crystal; symmetry; system; method; remark; result
ordered PbSe0.75Te0.25; #44; (100) surface plane, 6.2 Å film; hybrid DFT (HSE06); -; ionization potential 4.55 eV
alpha-SnO; P4/nmm; Pd substituting for Sn, 1 in 16; DFT (r2SCAN); -; near-Fermi-level density of states (DOS, window half-width ≈ 0.4 eV) 0.028 states/eV per atom
Co3Sn7; Im-3m; neutral Sn vacancy (7-fold site), 40-atom cell; DFT (r2SCAN); -; near-Fermi-level density of states (DOS, window half-width ≈ 0.4 eV) 0.422 states/eV per atom
hexagonal GaTe; -; Ni at the Ga position, 1 in 16; r2SCAN+D3(BJ); -; "length of lattice vector a 4.071 Å; unit-cell edge length c 16.68 Å; average distance from the dopant site to its 4 nearest neighbors 2.417 Å; ΔV_atom/V_atom -1.795 %"
SnSSe; #186; 2D sheet, 2 layers; DFT (LDA); doubtful; ionization potential 6.56 eV
Au2Sn3; #167; Cd at the Au position, 1 in 12; r2SCAN+D3(BJ)-ATM; -; near-Fermi-level density of states (DOS, window half-width ≈ 0.4 eV) 0.409 states/eV per atom
Sc7SnO12; C2; far pair; DFT (r2SCAN); -; E(pair) − E(isolated defects) -1.054 eV
Mg5Y; #155; (10-10) surface plane, 4.8 Å film; vdW-DF-C09; -; near-Fermi-level density of states (DOS, window half-width ≈ 0.2 eV) 0.808 states/eV per atom